1. triclinic Cd2B2O5 (space group P-1, triclinic), O_i: DD-RSH-CAM transition level above valence band (+1/0) 2.27 eV, transition level below conduction band (+1/0) 4.00 eV, transition level above valence band (0/-2) 3.51 eV, transition level below conduction band (0/-2) 2.75 eV
2. orthorhombic BaO3(100) surface (space group Aea2, orthorhombic), terminated by O over BaO, from the bulk band edges: hybrid DFT (HSE06) electron affinity 0.30 eV